Calculated properties

[r²SCAN molecular dynamics] Ru(10-10) without adsorbates, recoil ejection of Ru from the surface, 0 K, 0.92 nm² cell, one trajectory: Ru kicked outward along the normal with 8.884 eV, 10 Ru-Ru bonds to the surface, 0.68 Å below the topmost atom: potential energy change at 109.38 fs = 6.49 eV, potential energy change at 139.52 fs = 7.49 eV, potential energy change at 175.38 fs = 7.94 eV, potential energy change at 223.38 fs = 8.06 eV
[HSE06-D3//r²SCAN+rVV10] NF3 adsorbed on bare wurtzite ZnO(10-10), coverage 0.75 per nm², reacted: split into NF (on O) and 2 × F (on Zn), 2 F-N bonds opened (remark: not checked against measurements; other products may be lower): reactive adsorption energy E_ads vs. gas-phase adsorbate (more negative = stronger binding) = -2.66 eV
[HSE06 hybrid DFT] Ga3AlP4 in P-43m, Au_Ga, alloy with ordered site occupancies: 300 K emission peak width (FWHM) for capture of a VBM hole by the -2 charge state = 0.25 eV
[r²SCAN ΔSCF] wurtzite gallium nitride, In_Ga-H_i, charge -1, atom: Ga with 1 H at 1.84 Å and 4 N at 1.95 to 2.01 Å, 1.8 Å from the defect (remark: such values missed their lab check, which had only other elements): binding-energy shift of the Ga 2p photoemission peak from its position in the defect-free material = -0.74 eV, initial-state Ga 2p binding-energy shift with respect to the pristine crystal = -0.70 eV, final-state contribution to the Ga 2p core-level shift relative to the perfect crystal = -0.04 eV
[DFT (PBEsol)] a single W adatom on Cu(111) with Ti in a quarter of its top layer (remark: not checked against measurements; the adatom is metastable, as it's lower once it enters or rearranges the surface; the added element's arrangement is assumed): activation energy for adatom hopping along the easiest direction = 0.084 eV
[ωB97M-V/C-PCM//B3LYP-D4] Si–O bond cleavage in SiF3-OSiH3 (a cluster model of SiO2) by OH⁻ in aqueous solution, associative attack at 1 molar etchant, with 6 more water molecules included explicitly (remark: this method missed its lab check; in ωB97M-V/SMD it lies below a neighboring minimum, so is no barrier from that side): ΔG(TS3, 2 H transfers) vs. separated reactants at 25 °C = -22.4 kJ mol⁻¹, free energy of the H-transfer transition state TS4 relative to the isolated reactants at 25 °C = -29.9 kJ mol⁻¹
[r2SCAN meta-GGA] tantalum carbide in Fm-3m, vacancy-assisted Os migration, Ta-site substitutional–vacancy pair, vacancy also on the Ta site (remark: not checked against measurements; activation energies built on it missed their lab check): activation energy for migration in three dimensions = 4.69 eV, highest saddle-point energy for solute jumps, relative to the most stable solute–vacancy pair = 3.24 eV
[LAK on r²SCAN geometries] amorphous In-Ga-O with In:Ga = 3:1, O atom (bonded to 4 In; 3.04 Å from the defect) at an O vacancy with one H 3.6 Å away (charge -1; as H on metal; the missing O was bonded to 3 In and 1 Ga; the metals nearest to the vacant site are Ga at 1.3 Å, In at 1.7 Å, In at 2.6 Å, In at 2.6 Å and In at 3.7 Å) (remark: such values missed their lab check; a learned potential made the glass; metals trap two of the electrons, and in HSE06 such forms are almost never as stable as charge +1): ¹⁷O quadrupole coupling C_Q (eQV_zz/h) = 1.80 MHz
[rev-vdW-DF2 on r²SCAN+rVV10 geometries] one Au adatom on 4% biaxially tensile-strained free-standing monolayer 1H-MoS2 with two S vacancies, one on each face, as near as they can be (remark: the same calculation in r2SCAN+rVV10 missed its lab check): adsorption energy at the most stable site, relative to the isolated atom (positive = bound) = 3.32 eV, penetration transition-state energy vs. free atom = -2.11 eV, energy of the lowest-energy site referenced to the adatom on the pristine sheet = -2.38 eV, transition-state energy for passing through the sheet, relative to an adatom on the pristine sheet = -1.17 eV
[rev-vdW-DF2] sublimation 1/2 Y2(OtBu)2(C5H5)4(s) → YC14H19O(g), molecular crystal, space group P21/c, Z = 2 in the primitive cell, hypothetical structure based on the Er analogue (remark: this method missed its lab check on differences between like compounds; probably too high, as the crystal has no thermal expansion or disorder; a very soft mode may overstate the entropy and pressure): sublimation entropy ΔS_sub at 298 K and 1 bar = 274 J/(mol K)
[r²SCAN+rVV10 on rescaled r²SCAN geometries] AuAl2 in Fm-3m, P trapped at a vacancy of Al, P next to 4 Au and 6 Al, including the vacancy's formation, P taken from PH3 with release of H2, removed Al referred to the pure element (remark: not checked against measurements): E_sol (no ZPE) = 1.14 eV, heat of solution with the ZPE correction calculated in r2SCAN = 0.94 eV
[TASK on r²SCAN geometries] anatase TiO2 (I41/amd) with Ta/(Ta+Ti) = 6.25% (1.8×10²¹ cm⁻³), periodically doped with neutral impurities, r2SCAN cell parameters from before doping, excluding SOC (remark: the same calculation in HSE06 missed its lab check): computed ΔEg (undoped host, same electron density, jellium background) = 0.104 eV, optical mass m_opt with the donors replaced by host atoms and jellium at the same free-electron count = 1.13 m_e, unscreened ħω_p (undoped host, same electron count, jellium background) = 1.50 eV
[rev-vdW-DF2] bare rutile SnO2(110), ordered monolayer of the alcohol C18H38O (R-OH → RO* + H*, R = octadecyl, H* on a surface anion), molecular coverage 3.11 nm⁻², 2 per periodic cell (remark: this kind of calculation missed its lab check; sensitive to the slab's thickness; such tilts were far too large): average chain tilt angle with respect to the surface normal = 59 deg
[PBE0-D3(BJ)/SMD//B3LYP-D4] H3O⁺-assisted cleavage of the Si–N bond of Si(NH2)(OH)2-NH2 (a Si3N4 model cluster) by H3PO4 in water, with 3 extra water molecules treated explicitly, 1 mol L⁻¹ preassembled etchant, via an associative pathway (remark: this method missed its lab check; ωB97M-V's Si-N barriers are far below those from measured etch rates): largest free energy barrier at 25 °C measured from the reactants or any preceding minimum = 34.3 kJ mol⁻¹, per-bond log10 TST rate (rate in s⁻¹) for 1 M preassociated etchant at T = 25 °C = 6.8
[r²SCAN+rVV10] AlN(10-10), with one F on each top Al and one H on each top N, etch step *Al + *NH2 + HCl(g) → *Al-Cl + NH3(g) (HCl turning NH2 into NH3; once the site has reacted with 1 HCl), 0.93 nm² cell (remark: includes the relief of any strain from the step before): E_HOMO of the reacted slab (E_vac = 0, any gas product removed) = -8.42 eV, bottom of the slab's unoccupied states relative to vacuum at the end of the step, with any evolved gas removed = -3.39 eV, Δμ⊥ per cell (outward positive, post-step minus pre-step surface, any gas product gone) = 0.10 e Å
[HSE06-D3(BJ)//r²SCAN+rVV10] bare Si0.5Ge0.5(100) in the p(2×2) buckled-dimer reconstruction, etch step (*Ge)(*Si)(*SiI)GeI → (*Ge)(*Si)GeI2 + *Si (I moving from its neighbour; once the site has reacted with 1 I2), periodic slab with a lateral area of 1.22 nm² (remark: r2SCAN+rVV10 missed its lab check on barriers; a higher saddle may lie on the way; one random arrangement of the alloy; other bonds change too; the saddle covers only a later part of the step): activation energy barrier = 0.49 eV